The reaction Mg-O + NH3 → Mg-NH2 + H-O of one molecule with one Mg-O bond in CaMgSi2O6 glass (at one 2.19 Å bond picked as typical, with the attacked Mg bonded to 6 O, and the leaving O to 1 Si, 2 Mg and 1 Ca at angles of 93°, 113° and 138° to the bond, before the molecule comes) was studied in r2SCAN+rVV10 (remark: a learned potential made the glass), where its Bader charge on the attacked Mg atom equals 1.70 e and its Bader charge q(O) of the leaving atom equals -1.63 e.